First-principles data

Formula	System	Method	Remark	Activation energy from the adsorbed reactant [eV]
the reaction HCl* → Cl* + H* on Ir(111) precovered with 6.8 Cl per nm²	1.03 nm² cell	optB88-vdW//rev-vdW-DF2	the same calculation in rev-vdW-DF2 missed its lab check on clean surfaces' barriers; an adsorbed state may be short-lived	0.09